{"formula": "BCl2 adsorbed on the Ru(0001) surface precovered with 23.6 × 10^14 B atoms/cm²", "case": "1.02 nm² cell", "xc": "r²SCAN+rVV10//rev-vdW-DF2", "remark": "the same calculation in rev-vdW-DF2 missed its lab check on clean surfaces; the layer has a lower arrangement that the search missed; the search may have missed a lower arrangement of the layer", "formation energy (against HCl(g), BH3(g) and H2(g)) [eV]": -3.08}
{"formula": "an extra Mg atom in phosphosilicate glass with one P to eight Si", "case": "charge 0, mean over cells' lowest sites", "xc": "PBEsol on r²SCAN geometries", "remark": "not checked against measurements; the glass is a bond-switching model", "solution energy (against bulk Mg) [eV]": -1.26, "solution energy (against a free Mg atom) [eV]": -2.98}
{"formula": "amorphous mixed oxide of indium, gallium and zinc in the atomic proportions 5:1:3", "case": "O atom (neighbours Zn at 2.06 Å (which has 5 O), In at 2.09 Å (5 O), In at 2.12 Å (6 O), In at 2.46 Å (5 O)), defect-free, quenched sample 3, 1 eV broadening, energy scale calibrated to ZnO's measured peak", "xc": "r²SCAN with half a core hole", "remark": "not checked against measurements; a learned potential made the glass", "peak cross-section of the O K-edge absorption (1st of 2 peaks) [Mb]": 1.02, "peak cross-section of the O K-edge absorption (2nd of 2 peaks) [Mb]": 0.91}
{"formula": "SiClF2_ads → SiF2_ads + Cl_ads on silicon-terminated tetragonal MoSi2(112)", "xc": "rev-vdW-DF2", "remark": "not checked against measurements", "reaction energy (each species adsorbed separately) [eV]": -0.16}
{"formula": "amorphous mixed oxide of indium, gallium and zinc in the atomic proportions 2:2:1", "case": "O atom (bonded to 3 In and 1 Ga at 2.04 to 2.36 Å), defect-free, quenched sample 6", "xc": "r²SCAN", "remark": "such values missed their lab check; a learned potential made the glass", "quadrupole coupling C_Q of ¹⁷O [MHz]": 2.88, "field-gradient asymmetry η": 0.60}
{"formula": "amorphous indium-gallium oxide (1:1 In:Ga)", "case": "In atom (bonded to 7 O; 3.96 Å from the defect) at an O vacancy (charge 0; the missing O was bonded to 1 In and 2 Ga; nearest metals Ga at 1.4 Å, Ga at 1.6 Å, In at 2.6 Å, In at 3.8 Å and In at 3.9 Å)", "xc": "LAK on r²SCAN geometries", "remark": "such values missed their lab check, which had only other elements; a learned potential made the glass", "quadrupole coupling C_Q of ¹¹⁵In [MHz]": 238}
{"formula": "gas-phase dissociative electron attachment e⁻ + Mo(CO)3(CNMe) → Mo(CO)3 + CNMe⁻ (as loosely held pieces)", "case": "CNMe: methyl isocyanide", "xc": "PBE0-D3(BJ)//ωB97X-D3(BJ)", "remark": "not checked against measurements", "thermochemical threshold energy at 0 K [eV]": 2.18}
{"formula": "amorphous InGaZnO4", "case": "Ga atom (bonded to 4 O; 2.90 Å from the defect) at an O vacancy (charge +2; the missing O was bonded to 1 Ga and 2 Zn; nearest metals Zn at 2.6 Å, Zn at 2.8 Å, Zn at 2.9 Å, Ga at 2.9 Å and Ga at 3.5 Å)", "xc": "LAK on r²SCAN geometries", "remark": "such values missed their lab check; a learned potential made the glass", "quadrupole coupling C_Q of ⁷¹Ga [MHz]": -33.6}
{"formula": "gas-phase reaction Hf(NMe2)3(OiPr) → Hf(NMe2)3(OH) + propene", "xc": "r²SCAN-D4//PBE0-D3(BJ)", "remark": "not checked against measurements", "reaction enthalpy at 298 K [kJ/mol]": 73.2}
{"formula": "amorphous Al2O3 with 7.2 OH per nm²", "case": "reaction C2F3O2* + H2 → CF3COOH + H* at a full inhibitor layer of CF3COOH (bound by CF3COOH + OH* → C2O2F3* + H2O; 3.6 per nm²), 1.11 nm² cell, gas at 10 Pa", "xc": "transition-state theory on r²SCAN+rVV10", "remark": "this method missed its lab check on layers' densities and losses; one patch of a glass that a learned potential made; the loss may only thin the layer; the slab has a lower form", "log10 of the net rate per site in s⁻¹, ignoring competing reactions (150 °C)": -19.7, "log10 of the net rate per site in s⁻¹, ignoring competing reactions (250 °C)": -15.4, "log10 of the net rate per site in s⁻¹, ignoring competing reactions (350 °C)": -12.5, "log10 of the net rate per site in s⁻¹, ignoring competing reactions (450 °C)": -10.4}
{"formula": "reaction Al(N(CH3)2)2(iPr-amd)* → Al(N(CH3)2)(iPr-amd)* + N(CH3)2* on Al/Co-terminated CoAl(110)", "case": "iPr-amd: N,N'-diisopropylacetamidinate", "xc": "r²SCAN+rVV10//rev-vdW-DF2", "remark": "the same calculation in rev-vdW-DF2 missed its lab check; the slab's lower magnetic state isn't used", "activation barrier from the adsorbed reactant [eV]": 0.48, "energy of the transition state relative to the gas-phase reactant [eV]": -1.59}
{"formula": "N on O's site in amorphous In-Ga-Zn oxide (In:Ga:Zn = 10:1:1)", "case": "at an O site originally bonded to Ga at 1.83 Å, Zn at 1.94 Å, In at 2.13 Å", "xc": "r²SCAN", "remark": "a learned potential made the glass; not checked against measurements, and a related check on crystals missed; a single hole may be bound too weakly; one site in one model; may include the glass's own relaxation", "transition level below conduction band (+1/0) [eV]": 0.35, "transition level below conduction band (0/-1) [eV]": -0.46, "transition level above valence band (+1/0) [eV]": 0.81, "transition level above valence band (0/-1) [eV]": 1.62}
{"formula": "CH2OH on Co/Si-terminated CoSi2(110)", "xc": "RPBE//rev-vdW-DF2", "remark": "the same calculation in rev-vdW-DF2 missed its lab check", "formation energy (against CH4(g), H2O(g) and H2(g)) [eV]": 1.57}
{"formula": "methylated amorphous SiO2 (a model of SiOCH), with 2.8 Si-CH3 and 1.4 OH per nm²", "case": "reaction O-H* + Ru(EtCp)2 → O-Ru(EtCp)* + EtCpH (Ru(EtCp)2 = bis(ethylcyclopentadienyl)ruthenium) at a full inhibitor layer of pivalic acid (bound by tBuCOOH + OH* → C5H9O2* + H2O; 0.7 per nm²), 1.45 nm² cell, gas at 10 Pa", "xc": "transition-state theory on r²SCAN+rVV10", "remark": "not checked against measurements; one patch of a glass that a learned potential made; the slab may have a lower form; with estimated vibrations", "log10 of the rate constant of desorption of the gaseous product in s⁻¹ (250 °C)": 6.7, "log10 of the reaction probability per collision (250 °C)": -22.8}
{"formula": "unsupported (110) thin film of polar orthorhombic HfO2 (space group Pmn21) with a thickness of 5 metal-atom layers", "case": "indexed on a 3.4 × 5.1 × 3.8 Å cell, with 2 H2O taken up on each face per 47 Å² cell", "xc": "r²SCAN+rVV10", "remark": "not checked against measurements; sensitive to the arrangement of H", "mean bond length of OH bound to 2 cations (at the face with the higher vacuum level) [Å]": 2.12, "mean Bader charge of OH bound to 2 cations (at the face with the higher vacuum level) [e]": -0.68}
{"formula": "hafnium-alloyed rutile TiO2 containing 1 Hf in place of Ti per 8 formula units", "case": "(110) film clamped to the lattice of SnO2, space group Cm", "xc": "LDA", "remark": "not checked against measurements; functionals give different space groups; for one orientation of the dopants", "strain energy relative to the stress-free cell [meV per formula unit]": 236.4, "mean in-plane stress (positive if tensile) [GPa]": 15.9, "strain imposed on the film's plane through the basal lattice constant (positive if tensile) [%]": 3.01, "strain imposed on the film's plane through lattice constant c (positive if tensile) [%]": 8.00}
{"formula": "zinc-blende Si0.5Ge0.5", "sg": "F-43m", "case": "vacancy on the silicon sublattice, an ordered alloy, charge +1, spin 1/2, about C3v symmetry, nucleus: Ge with 3 Si at 2.40 to 2.42 Å, 3.78 Å from the atom with the most spin, mean of 3 alike", "xc": "r²SCAN on HSE06 geometries", "remark": "sensitive to the k-mesh; rough, as it's sensitive to the k-mesh; the isotropic part lacks core polarization", "isotropic ⁷³Ge hyperfine coupling a [MHz]": -24.2, "axial ⁷³Ge hyperfine coupling b (A∥ = a + 2b) [MHz]": -2.09}
{"formula": "Co", "sg": "Fm-3m", "case": "interstitial F, ferromagnetic, most stable site, F taken from F2 gas", "xc": "PBEsol on rescaled RPBE geometries", "remark": "not checked against measurements", "solution energy (without zero-point energy) [eV]": 1.49, "solution energy (with zero-point energy from RPBE) [eV]": 1.54}
{"formula": "amorphous In-Ga-Zn oxide (In:Ga:Zn = 1:1:2)", "case": "Zn atom (bonded to 4 O; 3.74 Å from the defect) at interstitial H (charge +1; as a hydroxyl; nearest metals In at 2.5 Å, In at 2.6 Å, Zn at 2.7 Å, In at 2.8 Å and Zn at 2.8 Å)", "xc": "LAK on r²SCAN geometries", "remark": "such values missed their lab check; a learned potential made the glass; the sign means little, as η is near 1", "quadrupole coupling C_Q of ⁶⁷Zn [MHz]": 18.8}
{"formula": "cubic RuSi", "sg": "Pm-3m", "case": "free-standing wire, 0.57 nm across and running along [100],, 6 atoms per repeat, as Ru3Si3, 300 K, current along the wire", "xc": "PBEsol on rescaled r²SCAN geometries", "remark": "not checked against measurements", "ballistic conductance (Fermi level shifted by -0.2 eV) [G₀]": 1.35, "ballistic conductance (Fermi level shifted by -0.1 eV) [G₀]": 1.49, "ballistic conductance (Fermi level shifted by +0.1 eV) [G₀]": 3.13, "ballistic conductance (Fermi level shifted by +0.2 eV) [G₀]": 4.42}
{"formula": "amorphous gallium-zinc oxide (1:5 Ga:Zn)", "case": "O atom (bonded to 1 Ga and 2 Zn; 3.55 Å from the defect) at an O vacancy holding two H (charge 0; as two H on metals; the missing O was bonded to 2 Ga and 1 Zn; nearest metals Ga at 1.7 Å, Zn at 1.9 Å, Ga at 2.9 Å, Zn at 3.4 Å and Zn at 3.6 Å)", "xc": "r²SCAN", "remark": "such values missed their lab check; a learned potential made the glass; includes a lasting rearrangement of the glass", "quadrupole coupling C_Q of ¹⁷O [MHz]": 4.19, "field-gradient asymmetry η": 0.68}
{"formula": "bond scission in a free In(SiH3)2 molecule to form In(SiH3) and SiH3", "xc": "CCSD(T)//ωB97X-D3(BJ)", "remark": "not checked against measurements", "bond dissociation energy at 0 K [eV]": 1.18}
{"formula": "cubic Rh", "sg": "Fm-3m", "case": "substitutional Mn on the Rh site at the maximum of the generalized stacking fault energy (GSFE) curve for 1/6[11-2] slip on the (111) plane", "xc": "r²SCAN", "remark": "not checked against measurements", "segregation energy (on the site nearest the fault plane, negative if bound) [eV]": -0.064, "change in the fault energy per 1% of sites (estimated for a dilute random solution) [mJ/m²]": -5.2}
{"formula": "interstitial C at the Si-terminated NiSi2(111)–Ta-terminated WC-type TaN(0001) coincidence boundary", "case": "one solute atom per 0.88 nm², matched at 7:12 surface cells, rotated by 10.9°, TaN strained by -1% and -1%", "xc": "r²SCAN", "remark": "this method missed its lab check; an idealized interface, with no sites tried inside the TaN; the host has moments that may be an artifact; the conductor would break within itself first", "Rice-Wang change in the work of separation per solute atom (negative if embrittling) (solute on the NiSi2 fracture surface) [eV]": 1.41, "change in the work of separation per area (solute on the NiSi2 fracture surface) [J/m²]": 0.26}
{"formula": "tetragonal (P42/nmc) Hf0.5Zr0.5O2 with Sr on 3.12% of the cation sites and compensating vacancies on 1.56% of the O sites", "case": "clamped to the polar phase's (001) plane at -2% biaxial strain, in its own lowest orientation, one quasi-random Zr16Hf15SrO63 cell", "xc": "PBEsol", "remark": "not checked against measurements", "calculated band gap (counting any defect levels) [eV]": 4.03}
{"formula": "the gas-phase reaction Ta(NEtMe)5 + H2O → Ta(NEtMe)4(OH) + HNEtMe", "xc": "PBE0-D3(BJ)", "magnitude of the transition state's imaginary frequency [cm-1]": 637, "O-H distance in the transition state (breaking bond) [Å]": 1.115, "Ta-N distance in the transition state (breaking bond) [Å]": 2.242, "N-H distance in the transition state (forming bond) [Å]": 1.431, "Ta-O distance in the transition state (forming bond) [Å]": 2.304}
{"formula": "heavily doped Si (Fd-3m) with Sb substituting for 1.85% of the host atoms (9.2×10²⁰ cm⁻³)", "case": "periodic array of neutral dopants, at the undoped r2SCAN lattice, no spin-orbit coupling", "xc": "HSE06 on r²SCAN geometries", "remark": "not checked against measurements", "Fermi level above the conduction band edge (undoped host with as many electrons in rigid bands) [eV]": 0.267, "density of states at the Fermi level (undoped host with as many electrons in rigid bands) [per eV per cm³]": 6.2e+21}
{"formula": "polar orthorhombic (Pca21) ZrO2 with Sn on 25% of the cation sites", "case": "stress-free, one quasi-random Zr24Sn8O64 cell, single domain, axis 1 the long one and 3 along the polarization as counted from fluorite", "xc": "LDA", "remark": "not checked against measurements; uncertain, as one strain is very soft", "piezoelectric constant d33 [pm/V]": -5.8, "piezoelectric constant d31 [pm/V]": -11.2, "piezoelectric constant d32 [pm/V]": -1.4, "piezoelectric constant d15 [pm/V]": -7.2, "piezoelectric constant d24 [pm/V]": 4.5}
{"formula": "SiIN(C(CH3)(NCH3))(CH3) adsorbed on Ni-terminated δ-Ni2Si(100) (axes b < a < c)", "xc": "rev-vdW-DF2", "remark": "this method missed its lab check; an adsorbate has partly split", "formation energy (against CH4(g), NH3(g), SiH4(g), HI(g) and H2(g)) [eV]": 0.63}
{"formula": "hydroxylated monoclinic ZrO2(-111), with 2.3 terminal OH, 2.3 bridging OH and 2.3 H2O per nm²", "case": "reaction O-H* + SiMe3(NMe2) → O-SiMe3* + HNMe2 (first ligand exchange), 1.33 nm² cell", "xc": "r²SCAN+rVV10", "remark": "not checked against measurements", "adsorption energy before reaction (negative if bound) [eV]": -0.82, "reaction energy (from the separated reactants to the separated products) [eV]": -0.71, "reaction energy (from the separated reactants to the separated products, at the best site found) [eV]": -0.92, "reaction energy (from the separated reactants to the adsorbed products, before desorption) [eV]": -1.36, "desorption energy of the gaseous product [eV]": 0.65}
{"formula": "gas-phase ligand exchange Rh(cod)Cp + AlCl3 → Rh(cod)Cl + AlCpCl2", "case": "cod: 1,5-cyclooctadiene", "xc": "ωB97X-D3(BJ)", "reaction entropy at 298 K and 1 bar [J/(mol K)]": 32.1, "zero-point contribution to the reaction enthalpy [kJ/mol]": 0.0}
{"formula": "the gas-phase dissociative ionization e⁻ + CrO2F → CrO2 + F⁺ + 2 e⁻", "xc": "r²SCAN-D4//ωB97X-D3(BJ)", "remark": "not checked against measurements; the double hybrid and the other functionals disagree", "thermochemical threshold energy at 0 K [eV]": 22.90}